Computed values

Task: estimate the r2SCAN meta-GGA result for Gd2BO3F3 (P21/c).
Answer: electron occupation of the 2p subshell per oxygen atom 4.9, normalized first moment of the occupied O 2p projected density of states about the VBM -2.52 eV, electron occupation of the 2p subshell per fluorine atom 5.6 and normalized first moment of the occupied F 2p projected density of states about the VBM -3.30 eV

Task: estimate the HSE06 hybrid DFT result for AlZn2AgS4 (I-42m).
Answer: calculated bandgap 3.1 eV

Q: What does r2SCAN+U give for Cr8FeMn3O16 (Cm)?
A: The E_f is -2.3 eV/atom.

Q: What does r2SCAN meta-GGA give for ordered HfPdAuIn0.5Al0.5 (P-4m2)?
A: The closest Hf–Pd contact distance is 2.77 Å, the closest Pd–Al contact distance is 2.77 Å, the closest Hf–Au contact distance is 2.79 Å and the closest Au–In contact distance is 2.89 Å.

Task: estimate the r2SCAN+rVV10 result for RbKPbS2 (C2/m).
Answer: average electron effective mass 0.59 m_e

Q: What does r2SCAN meta-GGA give for ordered FeSb1.5As0.5 (Pm)?
A: The g(E_F) is 0.29 per eV per atom.

Q: What does r2SCAN+U give for MnLaF5 (C2/c)?
A: The ΔE_hull is 102 meV atom⁻¹ and the volumetric mass density is 3.96 g/cm^3.

Q: What does r2SCAN meta-GGA give for AlFe8 (I4/mmm)?
A: The J_s is 2.24 T and the electron spin polarisation at ε_F is -47 %.